reduced-density amorphous InGaZnO₄ (ρ = 5.53 g cm⁻³), Ga atom (neighbours O at 1.81, 1.82 and 1.85 Å; nearest metal Zn at 3.15 Å; 1.86 Å from the defect) with the most spin in its sphere at an O vacancy (charge +1; the missing O was bonded to 1 In, 1 Ga and 1 Zn; nearest metals Ga at 1.9 Å, In at 2.1 Å, Zn at 2.7 Å, Zn at 2.8 Å and Zn at 3.4 Å) by DFT (r2SCAN) (remark: a learned potential made the glass; it may ionize in a larger cell; this form is never the stable one in HSE06) => net s spin on the atom (in its PAW sphere) 0.053 electrons, net p spin on the atom (in its PAW sphere) 0.063 electrons, net d spin on the atom (in its PAW sphere) 0.011 electrons